compound  case  method  remark  mean BEC of Zr [e]  mean BEC of O [e]  mean BEC of Cl [e]  mean BEC of N [e]
tetragonal ZrO2 (P42/nmc) with anion-sublattice substitution of 3.12% N and 3.12% Cl  supercell of Zr32O60N2Cl2, σij = 0 for all components  r²SCAN+rVV10  the tetragonal cell is distorted, and is tetragonal only on average  5.38  -2.71  -1.23  -3.35